Computed values

At the r²SCAN+rVV10 level, an aluminum(111)/aluminum fluoride (01−12) stack (remark: this method failed a lab check: a work of adhesion's change between two substrates) shows an interfacial work of separation of 0.50 J m⁻², an effective work of adhesion min(W_sep, 2γ_metal) of 0.50 J m⁻² and an angle of contact of 121 degrees.

According to r²SCAN with HSE06 band edges, the ruthenium aluminide/indium phosphide (110) metal-semiconductor junction (remark: this method failed a lab check: a barrier's change between two contacts on one III–V crystal; this method failed a lab check: a barrier's change between two nitrides or other such compounds on Si or Ge) has an electron barrier height of 0.43 eV and a hole barrier height of 0.91 eV.

At the r2SCAN level, the ZrIr3/gallium nitride (000-1) metal-semiconductor junction shows an interfacial energy per unit area (γ_int) of 1.40 J m⁻².

At the r²SCAN+rVV10 level, the Mn2Au(110)/palladium ditelluride (0001) interface shows an interfacial work of separation of 1.54 J m⁻², a smallest cross-interface atomic separation of 2.65 angstrom and a contact potential difference of -0.12 eV.

At the r²SCAN+rVV10 with HSE06 band edges level, P42/mnm MoO2(100) on I-42d CuGaS2(103) (remark: this method failed a lab check: a barrier's change between two metals on one substrate) shows an electron barrier height of 1.59 eV and a hole barrier height of 0.60 eV.

At the r²SCAN+rVV10 level, P-6m2 WN(0001) on P6/mmm YCu5(0001) shows an interfacial work of separation of 4.97 J m⁻², a smallest cross-interface atomic separation of 2.58 angstrom and a contact potential difference of 0.62 eV.

At the r²SCAN+rVV10 level, the tantalum diarsenide (10-1)/strontium selenide (100) interface shows a smallest cross-interface atomic separation of 3.08 angstrom and an interface dipole of 0.73 eV.

According to r²SCAN+rVV10, Im-3m Mo(110) on Pbcn AlTaO4(010) (remark: this method failed a lab check: work of separation) has an interfacial work of separation of 1.72 J m⁻².